| crystal | space group | functional | remark | E_f [eV per atom] |
|---|---|---|---|---|
| TaRhNi2 | P4/mmm | hybrid DFT (HSE06) | - | -0.48 |
| K2TeI2Br2 | Amm2, orthorhombic | hybrid DFT (HSE06) | - | -1.14 |
| sodium copper arsenide Na5CuAs2 | R-3m, rhombohedral | MACE-MPA-0 (machine-learned potential) | - | -0.37 |
| molybdenum gallium carbide Mo3GaC2 | P6_3/mmc, hexagonal | DFT (LDA) | doubtful: it includes the strain energy of another functional's geometry | -0.10 |
| zirconium telluride ZrTe | P6_3mc, hexagonal | RPA@r2SCAN | - | -0.45 |
| titanium platinum oxide TiPtO4 | Immm, orthorhombic | DFT-PBEsol | - | -1.83 |
| C7H8N4Te | P2_1, monoclinic | MACE-MPA-0+D3(BJ) (machine-learned potential) | - | -0.07 |
| Ti-Au compound TiAu8 | I4/mmm, tetragonal | DFT (r2SCAN) | - | -0.11 |
| Li2Ba7Pb2P12O40 | P-1, triclinic | DFT-PBEsol | - | -2.60 |
| V3Pt5 | P4/mmm | PET-OMat-S (machine-learned potential) | - | -0.54 |
| Sr4Ir4Ga2SiGe | I4mm, tetragonal | DFT (LDA) | doubtful: it includes the strain energy of another functional's geometry | -0.59 |
| lead tin titanium oxide Pb2SnTiO6 | R3m, rhombohedral | SevenNet-l3i5 (machine-learned potential) | - | -1.83 |